DFT results

At the SevenNet-0 (machine-learned potential) level, the barium zirconium titanium oxide Ba2ZrTiO6 in P4mm, No. 99 shows an energy relative to the Fm-3m phase of -2.94 meV atom⁻¹.